Simulation summary

α-quartz silica [P3₂21, no. 154], germanium–carbon complex (Ge_Si–C_Si), charge -1, spin 1/2, about C1 symmetry, nucleus: Ge with 4 O at 1.80 to 2.00 Å, part of the defect and with the most spin
functional: r2SCAN on HSE06 geometries
remark: this charge is never the stable one
⁷³Ge NQCC (eQV_zz/h): 40.3 MHz
Voronoi spin population of the atom: 0.455 electrons

quartz-type germanium dioxide, vacancy–vacancy complex (V_O–V_O), charge +1, spin 1/2, about C1 symmetry, nucleus: Ge with 4 O at 1.70 to 1.92 Å, part of the defect, 4.74 Å from the atom with the most spin
functional: DD-PBE0 on HSE06 geometries
remark: this charge is never the stable one
⁷³Ge NQCC (eQV_zz/h): -67.0 MHz
Voronoi spin population of the atom: 0.000 electrons